Calculated properties

Al(dmap)Cl adsorbed on Al-terminated θ-CuAl2(001), dmap: 1-dimethylamino-2-propoxide | rev-vdW-DF2 | shortest Al-Al bond length at the adsorbate/surface interface 2.58 Å | closest O(ads)–Al(surf) contact 1.90 Å | max. C-C bond length (adsorbate) 1.53 Å | intramolecular Al–O bond length of the adsorbed species 1.87 Å | intramolecular C–O bond length of the adsorbed species 1.45 Å | intramolecular Al–N bond length of the adsorbed species 2.10 Å
Al(CH3CH(CH2)CH3)2Cp adsorbed on Al-terminated Al3Ta(110) | rev-vdW-DF2 (remark: some starts fell apart, so it may be short-lived) | shortest Al-Al bond length at the adsorbate/surface interface 2.65 Å | closest Al(ads)–Ta(surf) contact 2.97 Å | closest C(ads)–Al(surf) contact 2.23 Å | max. Al-C bond length (adsorbate) 2.31 Å | max. C-C bond length (adsorbate) 1.55 Å
AlH(N(CH3)2)2 adsorbed on Al-terminated RuAl(100) | rev-vdW-DF2 | shortest Al-Al bond length at the adsorbate/surface interface 2.51 Å | closest Al(ads)–Ru(surf) contact 2.52 Å | closest N(ads)–Al(surf) contact 2.11 Å | closest H(ads)–Al(surf) contact 1.80 Å | intramolecular Al–N bond length of the adsorbed species 1.94 Å | max. C-N bond length (adsorbate) 1.48 Å
Al(CH3)Cp adsorbed on Al/Sc-terminated Al3Sc(111) | rev-vdW-DF2 | shortest Al-Al bond length at the adsorbate/surface interface 2.59 Å | closest Al(ads)–Sc(surf) contact 2.84 Å | closest C(ads)–Sc(surf) contact 2.74 Å | max. Al-C bond length (adsorbate) 2.53 Å | max. C-C bond length (adsorbate) 1.47 Å